First-principles data

gas-phase ligand exchange Rh(Me-amd)(CO)2 + AlCl3 → RhCl(CO)2 + Al(Me-amd)Cl2, Me-amd: N,N'-dimethylacetamidinate | ωB97X-D3(BJ) | Rh–N interatomic distance for the bond that reacts in the first reactant: 2.07 Å | MBO(Rh–N) for the reacting bond in the first reactant: 0.93 | Hirshfeld charge q_Rh in reactant 1: 0.22 e | length of the aluminum–chlorine bond that reacts in the second reactant: 2.07 Å | MBO(Al–Cl) for the reacting bond in the second reactant: 1.27 | net atomic charge of Al in the second reactant from Hirshfeld analysis: 0.54 e